DFT results

- Ga$_3$N$_2$As (space group P3m1, trigonal), on the lattice of Ga3N2P: DFT-LDA calculated energy band gap 0.00 eV